Simulation summary

alpha-quartz SiO2 (space group P3221), interstitial Ir, net spin 0 μB at charge -1 and 1 μB at charge -2, in a metastable form at charge -1 by DD-r2SCAN -> mass-weighted atomic displacement between the relaxed -1 and -2 charge states 5.05 amu^½ Å, maximum atomic displacement between charge states -1 and -2 0.34 Å
monoclinic HfO2 (space group P21/c), Ir on Hf's site, net spin 0 μB at charge -5 and 1 μB at charge -6, in a metastable form at charge -5 by HSE06 (remark: the same atoms are lower as another defect; an unsure charge correction) -> mass-weighted atomic displacement between the relaxed -5 and -6 charge states 5.04 amu^½ Å, maximum atomic displacement between charge states -5 and -6 0.40 Å
Si (silicon), N-vacancy complex, net spin 0 μB at charge +1 and 1 μB at charge 0 by r2SCAN -> mass-weighted atomic displacement between the relaxed +1 and 0 charge states 3.32 amu^½ Å, maximum atomic displacement between charge states +1 and 0 0.32 Å
β-silicon nitride (space group No. 176), N antisite on the Si site, net spin 1 μB at charge 0 and 0 μB at charge -1, in a metastable form at charge 0 by HSE06 -> mass-weighted atomic displacement between the relaxed 0 and -1 charge states 0.98 amu^½ Å, maximum atomic displacement between charge states 0 and -1 0.10 Å
alpha-aluminum oxide (space group No. 167), substitutional Hf on the Al site, net spin 1 μB at charge 0 and 0 μB at charge -1 by HISS -> mass-weighted atomic displacement between the relaxed 0 and -1 charge states 5.36 amu^½ Å, maximum atomic displacement between charge states 0 and -1 0.92 Å
GaN (gallium nitride), complex of a N vacancy defect and substitutional Si on the Ga site, net spin 0 μB at charge +2 and 1 μB at charge +1 by DD-r2SCAN (remark: the pair isn't bound at some charges) -> mass-weighted atomic displacement between the relaxed +2 and +1 charge states 2.52 amu^½ Å, maximum atomic displacement between charge states +2 and +1 0.14 Å
4H-silicon carbide (space group No. 186), Ti at an interstitial site, net spin 2 μB at charge +2 and 3 μB at charge +1 by r2SCAN -> mass-weighted atomic displacement between the relaxed +2 and +1 charge states 0.78 amu^½ Å, maximum atomic displacement between charge states +2 and +1 0.06 Å